First-principles data

ZrAu2 (I4/mmm) by r2SCAN meta-GGA => density 14.32 g/cm³, energy above competing phases -36 meV/atom, cohesive energy 4.82 eV/atom, states at Fermi level 0.34 per eV per atom
Y<sub>2</sub>RuIr (P4/mmm), (102) surface plane by r2SCAN meta-GGA => work function 3.70 eV
Ba2Cu3O6 (P4212) by r2SCAN meta-GGA (remark: the magnetic order is undecided) => net moment 0.09 μB per atom
RaO2 (I4/mmm) by HSE06 hybrid DFT => calculated band gap 4.07 eV
Mg<sub>5</sub>Rh<sub>2</sub>Pt<sub>4</sub>Tl (P4/mmm) by DFT (PBEsol) => density 11.70 g/cm³, energy above competing phases 39 meV/atom, states at Fermi level 0.26 per eV per atom
CsTi2As2O (Pmmn) by r2SCAN meta-GGA (remark: the magnetic order is undecided) => largest atomic moment 0.31 μB, magnetisation 0.07 T, size of the spin polarisation at Fermi level 100 %, lead of parallel spins over the best other order 1 meV per magnetic atom
UZrN<sub>2</sub> (R-3m) by DFT (PBEsol) => bulk modulus 235 GPa
V<sub>7</sub>Mn<sub>6</sub>Fe<sub>2</sub> (P2/m), (011) surface plane by r2SCAN meta-GGA => surface energy 2.28 J/m²
Cs<sub>3</sub>SbSe<sub>3</sub> (P2<sub>1</sub>3), (201) surface plane by r2SCAN+rVV10 => surface energy 0.28 J/m²
CuInSi4P4 (P1), (3-10) surface by r2SCAN meta-GGA (remark: may be polar) => surface energy 1.07 J/m²
Al17Si2P17 (R3m) by r2SCAN meta-GGA => density 2.33 g/cm³, cohesive energy 4.22 eV/atom
NaCo8Al6Sb2 (P4/mmm) by a learned potential, on slabs that it relaxed and DFT didn't => mean surface energy of the equilibrium shape, from slabs that a learned potential relaxed and DFT didn't 0.98 J/m², share of the equilibrium shape on its main form of face, from slabs that a learned potential relaxed and DFT didn't 66 %, flatness of the equilibrium shape, from slabs that a learned potential relaxed and DFT didn't 3.86, elongation of the equilibrium shape, from slabs that a learned potential relaxed and DFT didn't 1, sphericity of the equilibrium shape, from slabs that a learned potential relaxed and DFT didn't 0.69
(COS)(PF<sub>5</sub>)<sub>7</sub> (P3m1) by DD-r2SCANH => calculated band gap 10.04 eV
ordered PtGa<sub>1.5</sub>Al<sub>0.5</sub> (Pn-3m) by r2SCAN meta-GGA => shear modulus 30 GPa, Young's modulus 83 GPa
SrZn<sub>2</sub> (Imma) by r2SCAN meta-GGA => bulk modulus 40 GPa
Sm<sub>3</sub>IrIn<sub>5</sub> (P-62m) by DFT (PBEsol) => density 9.33 g/cm³, energy above competing phases -4 meV/atom, states at Fermi level 0.44 per eV per atom
Mg<sub>4</sub>As<sub>2</sub>O (R-3), (10-11) surface plane by r2SCAN+rVV10 (remark: may be polar) => surface energy 0.76 J/m²
Ba2BiInO6 (Fm-3m) by r2SCAN meta-GGA => density 7.60 g/cm³, energy above competing phases -28 meV/atom, cohesive energy 4.69 eV/atom, states at Fermi level 0.01 per eV per atom
cubic InNdNi4 (F-43m), (100) slab, without spin polarization by r2SCAN meta-GGA => surface energy 1.51 J/m²
Zr<sub>5</sub>Si<sub>3</sub>O (P6<sub>3</sub>/mcm) by r2SCAN meta-GGA => bulk modulus 158 GPa
Ba<sub>2</sub>SrAs<sub>4</sub> (Fdd2), neutral Ba vacancy, Ba-rich limit by r2SCAN+rVV10 => defect formation energy 4.85 eV
DyLuCu<sub>2</sub>O<sub>4</sub> (P-3m1) by optB86b-vdW => density 7.31 g/cm³, energy above competing phases 23 meV/atom
Al2Zn4AgLiO8 (P2_1, monoclinic) by r2SCAN meta-GGA => net moment 0.00 μB per atom
Ca<sub>2</sub>NiAl<sub>4</sub>Si<sub>2</sub> (I4/mmm), (001) surface plane by r2SCAN meta-GGA (remark: on (001), next to Ca and Si) => barrier to splitting gaseous H2 in r2SCAN 0.79 eV, energy of H2's fragments side by side in r2SCAN 0.52 eV, transition-state energy for splitting H2 in r2SCAN 0.79 eV
CaNi<sub>2</sub>Rh<sub>3</sub> (P6/mmm), (11-20) surface plane, without spin polarization by r2SCAN meta-GGA => surface energy 1.95 J/m²
NaLa<sub>7</sub>Zr<sub>6</sub>N<sub>14</sub> (R-3) by r2SCAN meta-GGA => volume 14.9 Å³ per atom
RbSr<sub>3</sub>Cu<sub>11</sub>AuO<sub>16</sub> (Imm2), (001) surface plane by r2SCAN meta-GGA => surface energy 0.48 J/m²
BaPbSnF<sub>6</sub> (P4/nmm), element: F, temperature: 800, vacancies: 0 by PET-MAD corrected by r2SCAN+U, by classical dynamics (remark: from a line fitted to a curved Arrhenius plot) => activation energy of F's diffusion in the perfect crystal, in dynamics under a potential corrected by DFT 0.51 eV
FeWN<sub>2</sub> (P-6m2) by r2SCAN meta-GGA => bulk modulus 302 GPa
HfTe (P4/nmm) by r2SCAN+rVV10 => energy above competing phases 12 meV/atom, states at Fermi level 0.56 per eV per atom
ordered Cs<sub>0.5</sub>K<sub>1.5</sub>Ba<sub>4</sub>O<sub>5</sub> (P-3m1) by r2SCAN+rVV10 => calculated band gap 1.26 eV
PbMo3O6(PO4)2 (P21/m) by r2SCAN+U => volume 13.3 Å³ per atom